First-principles data

Compound & Space group & System & Theory & Remark & Overall ΔE per removed atom [eV] \\
\hline
rutile SnO2(110) fluorinated to a coverage of 9.3 F atoms/nm² & - & reaction Sn* + 4 F* + 2 NH3(g) → Sn vacancy + SnF2(NH2)2(g) + 2 HF(g) at a top Sn atom (originally bonded to 5 O and 1 F), 1.29 nm² cell & rev-vdW-DF2//r²SCAN+rVV10 & r2SCAN+rVV10 missed its lab check on which materials etch; sensitive to the slab's thickness & 5.38 \\
(001) surface of SnF4 & - & reaction Sn* + 4 F* + 4 CH3OH(g) → Sn vacancy + Sn(OCH3)4(g) + 4 HF(g) at a top Sn atom (originally bonded to 6 F), 1.65 nm² cell & HSE06-D3(BJ)//r²SCAN+rVV10 & r2SCAN+rVV10 missed its lab check on which materials etch & 5.17 \\
β-ZrF4(-111) & - & reaction Zr* + 4 F* + 2 NH3(g) → Zr vacancy + ZrF4(NH3)2(g) at a top Zr atom (originally bonded to 6 F), 1.80 nm² cell & ωB97M-V//r²SCAN+rVV10 & not checked against measurements & 0.84 \\
fluorinated monoclinic HfO2(-111), with 18.3 F per nm² & - & reaction Hf* + 4 F* + 3 SiH4(g) → Hf vacancy + HfH3F(g) + 3 SiH3F(g) at a top Hf atom (originally bonded to 6 F; already out on the surface, 6.3 Å from its lattice site), in a rebuilt form of the surface, 1.31 nm² cell & r²SCAN+rVV10 & this method missed its lab check on which materials etch; the surface has many rebuilt forms, and lower ones may exist; the surface is metastable, as it has a lower form & 6.12 \\
bulk solid MgCl2 & R-3m & etch reaction MgCl2(s) + Htfac(g) → MgCl(tfac)(g) + HCl(g) (tfac = trifluoroacetylacetonate) & RPBE//r²SCAN+rVV10 & only r2SCAN+rVV10 has a lab check's verdict & 1.03 \\
α-AlF3(01-12) at its sixfold site & - & reaction Al* + 3 F* + 3 SiI4(g) → Al vacancy + AlI3(g) + 3 SiFI3(g) at a top Al atom (originally bonded to 6 F), 1.92 nm² cell & HSE06-D3(BJ)//r²SCAN+rVV10 & r2SCAN+rVV10 missed its lab check on which materials etch & 4.74 \\
beta-PbF2 (111) & - & reaction Pb* + 2 F* + pyridine(g) → Pb vacancy + PbF2(py)(g) (py = pyridine) at a top Pb atom (originally bonded to 7 F), 1.35 nm² cell & RPBE//r²SCAN+rVV10 & not checked against measurements; the vacancy's form may be peculiar to r2SCAN+rVV10 & 2.34 \\
GaF3(01-12) with one added GaF3 unit & - & reaction Ga* + 3 F* + HCOOH(g) → GaF2(HCOO)(g) + HF(g) at the added Ga atom (originally bonded to 6 F), 2.01 nm² cell & r²SCAN+rVV10 & this method missed its lab check on which materials etch & 2.53 \\
beta-ZrF4 (100) & - & reaction Zr* + 4 F* + 2 Hacnac(g) → Zr vacancy + ZrF2(acnac)2(g) + 2 HF(g) (acnac = 4-iminopent-2-en-2-olate) at a top Zr atom (originally bonded to 6 F), 1.54 nm² cell & RPBE//r²SCAN+rVV10 & r2SCAN+rVV10 missed its lab check on which materials etch & 1.28 \\
(110) surface of α-PdCl2 & - & reaction Pd* + 2 Cl* + HNMe2(g) → Pd vacancy + PdCl(NMe2)(g) + HCl(g) at a top Pd atom (originally bonded to 4 Cl), 1.55 nm² cell & rev-vdW-DF2//r²SCAN+rVV10 & r2SCAN+rVV10 missed its lab check on which materials etch; another spin state is close in energy & 4.75 \\
bulk solid LaCl3 & P63/m & etch reaction LaCl3(s) + 2 HBr(g) → LaClBr2(g) + 2 HCl(g) & r²SCAN+rVV10 & - & 3.37 \\
amorphous HfF4 model & - & reaction Hf* + 4 F* + 4 HNMe2(g) → Hf vacancy + Hf(NMe2)4(g) + 4 HF(g) at a top Hf atom (originally bonded to 6 F), 1.39 nm² cell & r²SCAN+rVV10 & this method missed its lab check on which materials etch; one site of one small amorphous model & 7.77 \\
(110) surface of CuCl & - & reaction Cu* + Cl* + H2O(g) → Cu vacancy + Cu(OH)(g) + HCl(g) at a top Cu atom (originally bonded to 3 Cl), 1.60 nm² cell & HSE06-D3(BJ)//r²SCAN+rVV10 & r2SCAN+rVV10 missed its lab check on which materials etch; the whole slab distorted, so it may not be the real surface & 4.34 \\
YF3(010) with a single extra YF3 formula unit & - & reaction Y* + 3 F* + 3 SiCl4(g) → YCl3(g) + 3 SiFCl3(g) at the added Y atom (originally bonded to 6 F), 1.66 nm² cell & r²SCAN+rVV10 & this method missed its lab check on which materials etch & 1.98 \\
bulk solid SrF2 & Fm-3m & etch reaction SrF2(s) + 2 NH3(g) → Sr(NH2)2(g) + 2 HF(g) & rev-vdW-DF2//r²SCAN+rVV10 & only r2SCAN+rVV10 has a lab check's verdict & 7.51 \\
(01-12) surface of InF3 & - & reaction In* + 3 F* + 3 CH3SH(g) → In vacancy + In(SCH3)3(g) + 3 HF(g) at a top In atom (originally bonded to 6 F), 1.17 nm² cell & HSE06-D3(BJ)//r²SCAN+rVV10 & r2SCAN+rVV10 missed its lab check on which materials etch & 3.54 \\